DFT results

Task: estimate the r2SCAN meta-GGA result for GeNb2GaSb2 (space group P-4m2).
Answer: lowest zone-centre optic mode frequency (negative when imaginary) 108.3 cm-1

Q: What does MACE-MPA-0 (machine-learned potential) give for BeHg2ZnTe4 (space group R3m) ((10-10)-plane biaxial strain: -1.2%)?
A: The lowest zone-centre optic mode frequency (negative when imaginary) is 20.08 cm-1.

Q: What does DFT (PBEsol) give for ordered Hf0.75Ti0.25C (space group Cmmm)?
A: The lowest zone-centre optic mode frequency (negative when imaginary) is 136.4 cm-1, the electron-phonon coupling parameter is 0.198 and the conduction-electron mean free path at 300 K is 20.13 nm.

Q: What does PET-OMat-S (machine-learned potential) give for TiNi5Sb (space group P4/mmm)?
A: The lowest zone-centre optic mode frequency (negative when imaginary) is 119.4 cm-1.

Task: estimate the DFT (PBEsol) result for NbZrC (space group P3m1).
Answer: lowest zone-centre optic mode frequency (negative when imaginary) 156.8 cm-1

Task: estimate the HSE06 hybrid DFT result for ordered Ga0.6Al0.4As0.2Sb0.8 (space group Imm2) (uniaxial strain ∥ [010]: -0.75%).
Answer: lowest zone-centre optic mode frequency (negative when imaginary) 49.18 cm-1

Q: What does r2SCAN meta-GGA give for LiThNTe (space group R-3m)?
A: The lowest zone-centre optic mode frequency (negative when imaginary) is 68.02 cm-1, the orientationally averaged electronic relative permittivity εr,∞ is 6.838 and the long-wavelength refractive index n∞ averaged over polarisation directions is 2.615.

Task: estimate the PET-MAD-S 1.6 (machine-learned potential) result for HfGe2 (space group Cmcm) (+1.5% biaxial strain in the (001) plane).
Answer: lowest zone-centre optic mode frequency (negative when imaginary) 67.54 cm-1

Task: estimate the vdW-DF2 result for Sb4Se4TeS (space group P2/m).
Answer: lowest zone-centre optic mode frequency (negative when imaginary) -57.91 cm-1

Task: estimate the DFT (PBEsol) result for ZnAlBiS (space group R3m).
Answer: lowest zone-centre optic mode frequency (negative when imaginary) 42.95 cm-1

Task: estimate the DFT (PBEsol) result for MgMoN2 (space group P63/mmc).
Answer: lowest zone-centre optic mode frequency (negative when imaginary) 122.5 cm-1, orientationally averaged electronic relative permittivity εr,∞ 11.45 and long-wavelength refractive index n∞ averaged over polarisation directions 3.384

Q: What does DFT (PBEsol) give for MgCd2Zn3O6 (space group P3m1)?
A: The lowest zone-centre optic mode frequency (negative when imaginary) is 27.08 cm-1.

Task: estimate the DFT (PBEsol) result for W2SiGe (space group Pmmm) (on the lattice of Ti2SiGe).
Answer: lowest zone-centre optic mode frequency (negative when imaginary) -76.05 cm-1

Task: estimate the rVV10 result for SiSTe (space group R-3m) ((0001)-plane biaxial strain: +0.75%).
Answer: lowest zone-centre optic mode frequency (negative when imaginary) 24.05 cm-1

Task: estimate the HSE06 hybrid DFT result for TaW4 (space group R-3m) ((11-20)-plane biaxial strain: +1%).
Answer: lowest zone-centre optic mode frequency (negative when imaginary) 165.8 cm-1

Q: What does DFT (PBEsol) give for RbMgTlF4 (space group I4mm) (ε_biax = +2.4% in the (001) plane, all other strains zero)?
A: The lowest zone-centre optic mode frequency (negative when imaginary) is 37.96 cm-1, the orientationally averaged electronic relative permittivity εr,∞ is 2.700, the long-wavelength refractive index n∞ averaged over polarisation directions is 1.643 and the refractive index difference ne − no is -0.055.

Task: estimate the PET-OMat-S (machine-learned potential) result for Sr3Co2O6 (space group I4/mmm).
Answer: lowest zone-centre optic mode frequency (negative when imaginary) 77.69 cm-1

Q: What does EAM (force field) give for NiCu2 (space group C2/m)?
A: The lowest zone-centre optic mode frequency (negative when imaginary) is 144.8 cm-1.

Q: What does rVV10 give for Zr3S5Te (space group P3m1) (external pressure of 6 GPa)?
A: The lowest zone-centre optic mode frequency (negative when imaginary) is 37.41 cm-1.

Task: estimate the PET-OMat-S (machine-learned potential) result for Y4C2SbAs (space group P-6m2).
Answer: lowest zone-centre optic mode frequency (negative when imaginary) 54.38 cm-1

Task: estimate the PET-OMat-S (machine-learned potential) result for Y2Co3Al (space group R-3m).
Answer: lowest zone-centre optic mode frequency (negative when imaginary) -45.28 cm-1

Q: What does DFT (PBEsol) give for Mg2Si2PSbAs2 (space group C2)?
A: The lowest zone-centre optic mode frequency (negative when imaginary) is 65.35 cm-1.

Task: estimate the HSE06 hybrid DFT result for YZn2Ga2 (space group I4/mmm).
Answer: lowest zone-centre optic mode frequency (negative when imaginary) 78.70 cm-1

Q: What does r2SCAN meta-GGA give for BaInFeF6 (space group P3m1)?
A: The lowest zone-centre optic mode frequency (negative when imaginary) is 45.34 cm-1.

Q: What does DFT (PBEsol) give for Mg2GeTe4 (space group I-42m)?
A: The lowest zone-centre optic mode frequency (negative when imaginary) is 43.06 cm-1.

Task: estimate the HSE06 hybrid DFT result for MnSiO3 (space group R-3) (+1.6% biaxial strain in the (0001) plane).
Answer: lowest zone-centre optic mode frequency (negative when imaginary) 168.8 cm-1

Q: What does DFT (PBEsol) give for Li2MgSnSe4 (space group P2/m)?
A: The lowest zone-centre optic mode frequency (negative when imaginary) is 54.98 cm-1.

Task: estimate the DFT (PBEsol) result for Ba2BiTaO6 (space group C2/m).
Answer: lowest zone-centre optic mode frequency (negative when imaginary) 61.90 cm-1, orientationally averaged electronic relative permittivity εr,∞ 5.680 and long-wavelength refractive index n∞ averaged over polarisation directions 2.383

Q: What does HSE06 hybrid DFT give for aluminum sulfide (space group R-3c) (external pressure of 4 GPa)?
A: The lowest zone-centre optic mode frequency (negative when imaginary) is 180.1 cm-1.

Task: estimate the DFT (PBEsol) result for YScO4 (space group Cm) (ε_biax = +2% in the (010) plane, all other strains zero).
Answer: lowest zone-centre optic mode frequency (negative when imaginary) 156.7 cm-1, orientationally averaged electronic relative permittivity εr,∞ 4.572 and long-wavelength refractive index n∞ averaged over polarisation directions 2.138

Task: estimate the r2SCAN meta-GGA result for Rb4KH5 (space group R-3m).
Answer: lowest zone-centre optic mode frequency (negative when imaginary) 34.09 cm-1, orientationally averaged electronic relative permittivity εr,∞ 2.632, long-wavelength refractive index n∞ averaged over polarisation directions 1.622 and refractive index difference ne − no 0.001

Task: estimate the PET-OMat-S (machine-learned potential) result for CoPtSi2 (space group Pmc21).
Answer: lowest zone-centre optic mode frequency (negative when imaginary) 81.43 cm-1